DFT results

Q: What does DFT (r2SCAN) give for a (10-10)-oriented surface of niccolite (nickel monoarsenide) (ISPIN = 1)?
A: The WF is 4.93 eV.

Task: estimate the DFT (r2SCAN) result for a (102)-oriented surface of Cu3SbTe4 [No. 121].
Answer: WF 5.06 eV

Q: What does DFT (r2SCAN) give for a (001)-oriented surface of ZrTiZnN [No. 63]?
A: The WF is 3.73 eV.

Task: estimate the DFT (r2SCAN) result for a (210)-oriented surface of B2 RuGa.
Answer: WF 4.42 eV

Task: estimate the DFT (r2SCAN) result for a (121)-oriented surface of HfVMo [No. 74].
Answer: WF 3.86 eV

Task: estimate the DFT (r2SCAN) result for a (221)-oriented surface of B2 TiOs.
Answer: WF 4.11 eV

Task: estimate the DFT (r2SCAN) result for a (1-21)-oriented surface of Na13Pb2 [No. 2].
Answer: WF 2.64 eV

Task: estimate the DFT (r2SCAN) result for a (101)-oriented surface of TmMnSi [No. 62].
Answer: WF 3.25 eV

Task: estimate the DFT (r2SCAN) result for a (101)-oriented surface of MnFeGa [No. 62].
Answer: WF 4.23 eV

Q: What does DFT (r2SCAN) give for a (116)-oriented surface of Au7ZnAl2 [No. 139]?
A: The WF is 4.79 eV.

Task: estimate the DFT (r2SCAN) result for a (11-22)-oriented surface of WFe2 Laves phase.
Answer: WF 4.42 eV

Task: estimate the DFT (r2SCAN) result for a (110)-oriented surface of Mn3Sn [No. 225].
Answer: WF 4.38 eV

Q: What does DFT (r2SCAN) give for the (001) surface of Mn2Pd3 [I4/mmm]?
A: The WF is 4.60 eV.

Q: What does DFT (r2SCAN) give for a (101)-oriented surface of MnFeGa2 [No. 123]?
A: The WF is 4.29 eV.

Q: What does DFT (r2SCAN) give for a (210)-oriented surface of thorium monosilicide (ThSi) [No. 62]?
A: The WF is 3.31 eV.

Task: estimate the DFT (r2SCAN) result for a (011)-oriented surface of Ti3Ni4As4 [No. 71].
Answer: WF 4.30 eV

Q: What does DFT (r2SCAN) give for the (0001) surface of C14 Laves phase ScTc2 [P63/mmc]?
A: The WF is 2.95 eV.

Q: What does DFT (r2SCAN) give for a (10-12)-oriented surface of SmGa2 [No. 191]?
A: The WF is 3.43 eV.

Task: estimate the DFT (r2SCAN) result for a (331)-oriented surface of PdGa2 [No. 225].
Answer: WF 4.51 eV

Task: estimate the DFT (r2SCAN) result for a (110)-oriented surface of Ti2NbZn [No. 123].
Answer: WF 4.34 eV

Q: What does r2SCAN+rVV10 give for the (114) surface of MnSn4 [I4/mmm]?
A: The WF is 4.33 eV.

Q: What does DFT (r2SCAN) give for a (0001)-oriented surface of Ag6AlF12 [No. 148]?
A: The WF is 6.72 eV.

Task: estimate the DFT (r2SCAN) result for the (101) surface of LiCu2P2 [I4/mmm].
Answer: WF 3.66 eV

Task: estimate the DFT (r2SCAN) result for a (21-30)-oriented surface of CaNi5 [No. 191].
Answer: WF 3.60 eV

Task: estimate the r2SCAN+rVV10 result for the (101) surface of Mg2BiN [Imma].
Answer: WF 4.25 eV

Task: estimate the DFT (r2SCAN) result for a (331)-oriented surface of Ba2CoH6 [No. 225].
Answer: WF 1.99 eV

Task: estimate the DFT (r2SCAN) result for the (121) surface of BaAu2Cd5 [Immm].
Answer: WF 3.47 eV

Task: estimate the r2SCAN+rVV10 result for a (11-20)-oriented surface of Zr5Sn3B [No. 193].
Answer: WF 4.37 eV

Task: estimate the DFT (r2SCAN) result for a (012)-oriented surface of Dy4HgS2 [No. 63].
Answer: WF 3.66 eV

Task: estimate the DFT (r2SCAN) result for the (102) surface of KNi2S2 [I4/mmm].
Answer: WF 3.57 eV

Q: What does DFT (r2SCAN) give for a (211)-oriented surface of Sc4Pd7Ge6 [No. 229]?
A: The WF is 4.03 eV.

Task: estimate the DFT (r2SCAN) result for a (10-12)-oriented surface of Ta4AlC3 MAX phase.
Answer: WF 3.80 eV